monoclinic HfO2 (space group P21/c), Fe on Hf's site, charge +1, spin 5/2, about C1 symmetry, nucleus: Hf with 7 O at 2.04 to 2.25 Å, 3.13 Å from the atom with the most spin / DD-PBE0 on HSE06 geometries (remark: hardly checked against measurements for such a metal; the isotropic part lacks core polarization) / A_iso(¹⁷⁷Hf): 3.50 MHz / b(¹⁷⁷Hf) in A∥ = a + 2b: 0.40 MHz